Computed values

We ran rev-vdW-DF2 on the (100) facet of NbTi [Cmmm, orthorhombic] (slab thickness = 9.7 Å) and found that its E_vac − EF is 3.7 eV.
When a sheet of In2SeS [R3m] (1 layer) is calculated with MACE-MPA-0+D3(BJ) (machine-learned potential), the formation energy is -0.5 eV/atom.
When GeN₈Si₄Zr [C2/m, monoclinic] is calculated with r²SCAN (remark: doubtful: it includes the strain energy of another functional's geometry), the ΔH_mix relative to GeSi₂N₄ (Imma) and ZrSi₂N₄ (Imma) is 36.42 meV atom⁻¹.
We ran PW91 on the (112̄0) facet of Cd₃SeTe₂ [P3m1, trigonal] (slab thickness = 4.5 Å) and found that its ionization energy is 5.4 eV.
We ran GGA-PBE on the (112̄0) facet of AuCuSn₂ [P3̄m1, trigonal] (slab thickness = 8.5 Å) and found that its E_vac − EF is 4.3 eV.
When a neutral oxygen-site vacancy in Ge₂HfO₈Zr [P422, tetragonal] (24-atom host supercell) is calculated with GGA-PBEsol, the greatest distance moved by any host atom is 0.338 Å.
When GeSi₄Sn [C222₁, orthorhombic] is calculated with GGA-PBE (remark: doubtful: it includes the strain energy of another functional's geometry), the formation energy is 0.1 eV/atom.
We ran rSCAN on a neutral germanium-site vacancy (6-fold site) in GeReTi [P31m, trigonal] (27-atom host supercell) and found that its average DOS within approximately ±0.4 eV of the Fermi level is 0.542 states/eV per atom.